With HSE, we obtain for near-interfacial V_O defect containing 2 added F atoms, a-Al$_{2}$O$_{3}$ on a-InGaZnO$_{4}$ (5.1 angstroms inside the Al$_{2}$O$_{3}$ (amorphous) from interface 2) (remark: one site in one model) a total spin moment in charge state 0 of 0.00 Bohr magnetons.
With RPBE//r2SCAN+rVV10, we obtain for an inhibitor layer of hexanethiol (bound by HexSH → C6H13S* + ½ H2) on bare Cu(111) (1.48 nm² cell) (remark: r2SCAN+rVV10 missed its lab check on layers' densities and losses) a ΔE$_{rxn}$ per added molecule, 4 → 4.7 nm⁻² of -0.76 eV, a ΔE$_{rxn}$ per added molecule, 4.7 → 5.4 nm⁻² of 1.45 eV, a ΔE$_{rxn}$ per added molecule, 5.4 → 6.1 nm⁻² of 0.05 eV and a ΔE$_{rxn}$ per added molecule, 6.1 → 6.7 nm⁻² of 7.30 eV.
Calculations on the C–C complex (C$_\text{Si}$–C$_\text{Si}$) in α-quartz silica (charge +1, spin 1/2, about C1 symmetry, nucleus: Si with 4 O at 1.61 Å, 3.53 Å from the atom with the most spin) with r2SCAN on HSE06 geometries (remark: the isotropic part lacks core polarization) yield a Si-29 contact hyperfine constant of 1.75 MHz and an A$_{dip}$(²⁹Si) (A∥ = A$_{iso}$ + 2A_dip) of -0.46 MHz.
With RPBE//r2SCAN+rVV10, we obtain for the reaction Mo(MeCp)(CO)2(NO) → Mo(MeCp)(CO)(NO)* + CO* (Mo(MeCp)(CO)2(NO) = dicarbonyl(methylcyclopentadienyl)(nitrosyl)molybdenum) on bare Ru(0001) slab (1.01 nm² supercell) (remark: not checked against measurements) a reaction energy to the adsorbed products relative to the separated reactants (annealed surface) of -2.20 eV.
Calculations on tetragonal CaNiGeH (#129) (r²SCAN geometry) with PBEsol + Boltzmann transport with a constant mean free path (remark: the same calculation in r2SCAN missed its lab check; so anisotropic that a polycrystal's value can lie far from the mean) yield an apparent Hall density at T = 295 K based on the magnitude of the average R$_{H}$ of 2.27 ×10²² cm⁻³ and a Hall mobility per nm of mean free path at 295 K of 1.81 cm2/V·s.
Calculations on 2L H-MoTe$_{2}$ (parallel, AbA BcB → AbA CaC sliding) (under +2% biaxial strain, stacking listed bottom to top, anions in uppercase) with rev-vdW-DF2 (remark: not checked against measurements; sensitive to the choice of valence shells) yield a binding energy per area between adjacent layers of 22.48 meV/Å^2, a barrier height along the sliding path of 25.09 meV per unit cell, an area-normalized sliding barrier of 2.244 meV/Å^2 and a maximum interlayer shear stress of 550 MPa.
With rev-vdW-DF2, we obtain for cyclo[CCCCHCH]* → CCHCHCC* on Al-terminated RuAl(100) (remark: this method missed its lab check) a reaction barrier measured from the adsorbed reactant of 1.53 eV.
Calculations on a 4-layer stack of BN in Ab Bc Cb Ac stacking (stacking notation starts at the bottom, capitals mark anions) with r2SCAN+rVV10 (remark: not checked against measurements) yield an E$_{b}$ per interface of 21.16 meV/Å^2, an electrostatic potential of the top vacuum region relative to the bottom one of 0.0 mV and a vertical electric polarisation P_2D (upwards taken as positive) of 0.000 pC/m.
With r2SCAN+rVV10//rev-vdW-DF2, we obtain for the reaction Si2H6* → SiH3SiH2* + H* on Ru/Si-terminated CsCl-type RuSi(110) (remark: the same calculation in rev-vdW-DF2 missed its lab check; it probably has a faster way to split) an E$_{TS}$ − E(gas-phase reactant) of -2.54 eV.
Calculations on the dissociation of adsorbed CH$_{2}$CHC into adsorbed CHCHC and adsorbed H on the Si-terminated (021) surface of C49-TiSi$_{2}$ (indexed with a < c < b) with RPBE//rev-vdW-DF2 (remark: not checked against measurements) yield a Δ$_{r}$E for separately adsorbed species of -0.13 eV.
Calculations on the gas-phase dissociative electron attachment e⁻ + GeCl2(C2H4) → GeCl(C2H4)⁻ + Cl with CCSD(T)//ωB97X-D3(BJ) (remark: not checked against measurements) yield a thermodynamic energy threshold E$_{thr}$ at 0 K of 1.60 eV.
Calculations on the reaction [C2H3O2]* + Hf(NMe2)4 → NMe2* + [C2H3O2]Hf(NMe2)3* (Hf(NMe2)4 = tetrakis(dimethylamido)hafnium) at a full inhibitor layer of acetic acid (bound by AcOH → C2H3O2* + ½ H2; 5.6 per nm²) on pristine TiN(100) (1.78 nm² supercell) with rev-vdW-DF2//r2SCAN+rVV10 (remark: not checked against measurements; from a constrained structure, not a true saddle; its electronic state is in doubt) yield an activation barrier from the adsorbed state of 3.57 eV.
With RPBE-D3//r2SCAN+rVV10, we obtain for atomic H adsorbed on fluorinated monoclinic ZrO2(001), with 7.5 bridging F per nm² (surface concentration 0.93E14 cm-2) (remark: not checked against measurements) an adsorption energy E$_{ads}$ (negative = exothermic) of -1.07 eV and an E$_{ads}$ (vs. ½ H$_{2}$) of 1.22 eV.
Calculations on the reaction Si-CH3 + HF → Si-F + CH4 of one molecule with one Si-CH3 bond in methyl-terminated OSG (SiCOH) with Me/Si = 1.0 (Si$_{22}$C$_{22}$O$_{33}$H$_{66}$ cell) (scission of a representative 1.84 Å bond, with 3 O and 1 C around the attacked silicon and 3 H and 1 Si around the leaving carbon, whose other bonds lie 110°, 111° and 112° from it) with rev-vdW-DF2 on r2SCAN+rVV10 geometries (remark: the same calculation in r2SCAN+rVV10 missed its lab check on reaction energies; the glass is a bond-switching model) yield a final-state energy relative to the free reactant molecule and pristine glass (by-product in the gas phase, negative if exoergic) of -1.50 eV.
Calculations on the ligand transfer F* + SiCl4 → Cl* + SiFCl3, which hands Cl to a top Hf atom (originally bonded to 5 F and 3 O) on fluorinated m-HfO$_{2}$(-111) with 18.3 F/nm² (1.31 nm² surface cell) with r2SCAN+rVV10 (remark: not checked against measurements; other bonds change too; the product has a lower form; the starting site has a lower form; the surface is metastable, as it has a lower form) yield a net reaction energy including product desorption, relative to the separated reactants of 0.75 eV and an energy of the desorbed gaseous product relative to its adsorbed state of 0.91 eV.
Calculations on Al- and V-codoped o-HfO$_{2}$ (Pca2₁), Al at 3.12% and V at 3.12% of the cation sublattice (zero stress, single Hf$_{30}$AlVO$_{64}$ SQS, single domain, axis 1 ∥ long axis, axis 3 ∥ P (fluorite reference)) with GGA-PBEsol (remark: not checked against measurements) yield an elastic stiffness C$_{11}$ of 319 GPa, an elastic stiffness C$_{22}$ of 375 GPa, an elastic stiffness C$_{33}$ of 379 GPa, an elastic stiffness C$_{23}$ of 124 GPa, an elastic stiffness C$_{13}$ of 98 GPa and an elastic stiffness C$_{12}$ of 122 GPa.
Calculations on the gas-phase dissociative electron attachment e⁻ + 2-C5F8 → CF3CF2CCCF2⁻ + F (parent molecule: octafluoro-2-pentyne) with B2GP-PLYP-D3(BJ)//ωB97X-D3(BJ) (remark: not checked against measurements) yield a thermodynamic energy threshold E$_{thr}$ at 0 K of 2.56 eV.
With PBE0-D3(BJ)//ωB97X-D3(BJ), we obtain for the Br⁻ + SnCl$_{3}$⁺ ion-pair channel of gas-phase SnCl$_{3}$Br under electron impact (remark: not checked against measurements) a thermodynamic energy threshold E$_{thr}$ at 0 K of 8.42 eV.
Calculations on Zr-doped ZnO (P63mc, 2.08% of Zn sites substituted, 8.8×10²⁰ cm⁻³) (neutral dopants in a periodic supercell, undoped r2SCAN lattice parameters, without SOC) with HSE06 on r2SCAN geometries (remark: this method missed its lab check) yield an absorption-edge blueshift of the pristine host in the rigid-band approximation (RBA) at equivalent electron doping of 1.632 eV, an electron optical mass (pristine host, rigid-band model, same carrier concentration) of 0.494 m_0 and an unscreened intraband plasma energy ħω_p of the dopant-free host with the Fermi level rigidly shifted to the same electron density of 2.22 eV.
With LC-ωPBE-D3(BJ)/SMD//B3LYP-D4, we obtain for Ge-Si bond breaking by HF$_{2}$⁻(aq) in SiGe modeled as a Ge(SiH$_{3}$)$_{2}$(OH)-SiH$_{3}$ cluster (extra explicit H2O: 3, etchant: 1 mol/L, pathway: direct, no adduct) (remark: this method missed its lab check; a structure keeps a stray imaginary mode; ωB97M-V's barriers for Ge and SiGe are far above those from measured etch rates) an activation free energy at 25 °C (largest rise from the reactants or any earlier minimum) of 163.2 kJ/mol and a common logarithm of the transition-state theory (TST) rate per bond per second in 1 molar etchant at 25 °C of -15.8.
With HSE06 on r2SCAN geometries, we obtain for an In atom (bonded to 6 O; 3.96 Å from the defect) at an O vacancy holding one H (charge -1; as H on metal; the missing O was bonded to 1 In and 3 Ga; nearest metals In at 2.0 Å, Ga at 2.1 Å, Ga at 2.2 Å, Ga at 2.4 Å and Ga at 3.2 Å) in a-InGaO (In:Ga = 1:2) (remark: such values missed their lab check, which had only other elements; a learned potential made the glass; metals trap two of the electrons, and in HSE06 such forms are almost never as stable as charge +1; the sign means little, as η is near 1) a quadrupole coupling constant C_Q of ¹¹⁵In of 224 MHz.
Calculations on CH$_{2}$NH on Si-terminated h-MoSi$_{2}$(10-11) with detailed balance with unit sticking on rev-vdW-DF2 (remark: this method missed its lab check on binding energies) yield a lg(k$_{des}$/s⁻¹) at T = 200 °C of -3.6, a lg(k$_{des}$/s⁻¹) at T = 300 °C of 0.1 and a lg(k$_{des}$/s⁻¹) at T = 400 °C of 2.8.
With harmonic transition-state theory on optB88-vdW//rev-vdW-DF2, we obtain for CH2CNC* dissociation into CH2C* and CN* on Ir(111) (remark: the same calculation in rev-vdW-DF2 missed its lab check on barriers) a log10 k$_{f}$(200 °C) in s⁻¹ of 7.1, a log10 k$_{f}$(300 °C) in s⁻¹ of 8.3, a log10 k$_{f}$(400 °C) in s⁻¹ of 9.1 and a log10 of the reverse rate constant in s⁻¹ at 300 °C, per site at unit coverages of 2.4.
Calculations on C in an interstitial position (C$_\text{i}$) in aluminum nitride (charge -2, Cs symmetry, local vibrational mode: the 2nd highest of 2) with PBEsol at r2SCAN's lattice (remark: may lie within the host's longitudinal optical band) yield a harmonic frequency of 893 cm⁻¹.